We ran r²SCAN + transition-state theory with r²SCAN vibrations on PdSi (space group Pnma) (stoichiometric crystal) (remark: this method missed its lab check on diffusion in compounds; a lower path may exist) and found that its diffusion activation energy Q of Pd in the c direction at 300 °C (net atomic transport, not tracer) is 2.41 eV, its log₁₀ of the c-axis Pd diffusivity for net mass transport (not the tracer diffusivity) in cm²/s at 100 °C is -34.4, its log₁₀ of the c-axis Pd diffusivity for net mass transport (not the tracer diffusivity) in cm²/s at 300 °C is -23.0, its log₁₀ of the c-axis Pd diffusivity for net mass transport (not the tracer diffusivity) in cm²/s at 400 °C is -19.9, its D_0 of Pd for net transport (not tracer), ∥ c is 0.02 cm²/s and its ΔV* for Pd diffusion ∥ c (net transport, not tracer) is 1.03 atomic volumes.